DFT results

Formula & Symmetry & System & Method & Result \\
\hline
Sc2Al4As5Se & C2 & - & SOGGA & mean density of states in a window of roughly ±0.4 eV centred on E$_F$ 0.214 states/eV per atom; energy of mixing ΔE$_{mix}$ (reference states: Sc$_6$As$_5$Se and Al$_6$As$_5$Se, both in space group C2/m) 84.79 meV atom⁻¹ \\
La2Cu3Ga4Al & P-4m2 & - & r2SCAN+SOC & mean density of states in a window of roughly ±0.4 eV centred on E$_F$ 0.424 states/eV per atom \\
Ti$_2$Ir$_{13}$Rh & Cm, #8 & two dopants in close proximity & DFT-HSE06 & mean density of states in a window of roughly ±0.4 eV centred on E$_F$ 0.537 states/eV per atom \\
Zr$_8$Ga$_2$BC & P422, #89 & - & WC & mean density of states in a window of roughly ±0.4 eV centred on E$_F$ 1.018 states/eV per atom \\
SrLa$_5$In$_4$ & P4/mmm, #123 & - & optPBE-vdW & mean density of states in a window of roughly ±0.4 eV centred on E$_F$ 1.127 states/eV per atom \\
Sc3RuGa2Al2Zn & Amm2 & - & SG4 & mean density of states in a window of roughly ±0.4 eV centred on E$_F$ 0.687 states/eV per atom; energy of mixing ΔE$_{mix}$ (reference states: Sc$_3$RuGa$_2$Al$_3$ and Sc$_3$RuGa$_2$Zn$_3$, both in space group P-62m) 0.137 meV atom⁻¹ \\
A15 V$_3$Sb & Pm-3n, #223 & - & MS0 & mean density of states in a window of roughly ±0.4 eV centred on E$_F$ 0.614 states/eV per atom \\
Nb$_4$WGe$_3$ & C2/c, #15 & point defect $\mathrm{v_{Ge}}$[0] (next to 8 Nb and 2 W), 32-atom host supercell & DFT-PBEsol & mean density of states in a window of roughly ±0.4 eV centred on E$_F$ 0.582 states/eV per atom \\
TaNb$_2$Si$_2$ & P4/mbm, #127 & point defect $\mathrm{v_{Nb}}$[0], 30-atom host supercell & TM & mean density of states in a window of roughly ±0.4 eV centred on E$_F$ 0.445 states/eV per atom \\
La$_5$Sb$_3$ & P6$_3$/mcm, #193 & point defect $\mathrm{Ga_{Sb}}$, 1/12 substitution & DFT-PBEsol & mean density of states in a window of roughly ±0.4 eV centred on E$_F$ 1.076 states/eV per atom \\
TiSi3TaC5 & P3m1 & neutral Li interstitial, 40-atom cell & DFT (LDA) & mean density of states in a window of roughly ±0.4 eV centred on E$_F$ 0.203 states/eV per atom \\
ordered Hf$_{0.5}$Ti$_{0.5}$CoCuAl & P-4m2, #115 & - & DFT-r2SCAN & mean density of states in a window of roughly ±0.4 eV centred on E$_F$ 0.681 states/eV per atom \\
PtSnNb$_2$S$_8$ & Pm, #6 & - & HSEsol & mean density of states in a window of roughly ±0.4 eV centred on E$_F$ 0.236 states/eV per atom \\
Ga$_4$NAs$_3$ & Amm2, #38 & point defect $\mathrm{Ga_{i}}$[0], 32-atom host supercell & DFT-PBEsol & mean density of states in a window of roughly ±0.4 eV centred on E$_F$ 0.105 states/eV per atom \\
Sc$_2$IrAl & Fm-3m, #225 & point defect $\mathrm{v_{Ir}}$[0], 32-atom host supercell & DFT-r2SCAN & mean density of states in a window of roughly ±0.4 eV centred on E$_F$ 0.433 states/eV per atom \\
Sr$_3$Ta$_2$TiO$_9$ & P-3m1, #164 & point defect $\mathrm{v_{O}}$[0] (next to 1 Ta and 1 Ti), 30-atom host supercell & DFT-PBEsol & mean density of states in a window of roughly ±0.4 eV centred on E$_F$ 0.296 states/eV per atom \\
Zr$_2$Nb$_2$CN & P4mm, #99 & point defect $\mathrm{Hf_{Zr}}$ (next to 1 N), x_Hf = 25% & DFT-HSE06 & mean density of states in a window of roughly ±0.4 eV centred on E$_F$ 0.423 states/eV per atom \\
Ru$_2$BC$_3$ & Fmm2, #42 & - & DFT-PBEsol & mean density of states in a window of roughly ±0.4 eV centred on E$_F$ 0.556 states/eV per atom; Hill shear modulus 130.1 GPa; Young's modulus E in the Hill approximation 339.4 GPa; highest Gamma-point phonon wavenumber of the calculated cell 1312 cm^-1; ν$_{VRH}$ 0.304; polycrystalline longitudinal sound velocity 7.635 km s⁻¹ \\
Ca$_2$ScRh$_7$P$_3$ & I-4m2, #119 & point defect $\mathrm{Ti_{Ca}}$, 1/4 substitution & DFT-HSE06 & mean density of states in a window of roughly ±0.4 eV centred on E$_F$ 0.443 states/eV per atom \\
Fe$_2$Co$_3$Ge & P-3m1, #164 & point defect $\mathrm{Ni_{Fe}}$ (site 2 of 3), 1/12 substitution & mBEEF & mean density of states in a window of roughly ±0.4 eV centred on E$_F$ 0.379 states/eV per atom; electron spin polarization in an energy window around E$_F$ -16.20 %; cell spin magnetic moment 61.38 Bohr magnetons; maximum spin magnetic moment on a single atom 3.068 Bohr magnetons \\
Fe$_4$CoGa$_2$ & R-3m, #166 & - & DFT-HSE06 & mean density of states in a window of roughly ±0.4 eV centred on E$_F$ 0.348 states/eV per atom; electron spin polarization in an energy window around E$_F$ -44.59 %; maximum spin magnetic moment on a single atom 2.984 Bohr magnetons \\
Y$_4$PdAg$_2$Ga & R-3m, #166 & - & N12 & mean density of states in a window of roughly ±0.4 eV centred on E$_F$ 0.703 states/eV per atom \\
ordered Hf$_{0.5}$Ti$_{0.5}$SeTe & P3m1, #156 & point defect $\mathrm{Sb_{Te}}$ (site 1 of 4), 1/12 substitution & HSE06+D3(BJ) & mean density of states in a window of roughly ±0.4 eV centred on E$_F$ 0.260 states/eV per atom \\
ZrRh3Zn2 & P-3m1 & neutral Zn-on-Zr antisite, 36-atom cell & DFT-HSE06 & mean density of states in a window of roughly ±0.4 eV centred on E$_F$ 0.300 states/eV per atom \\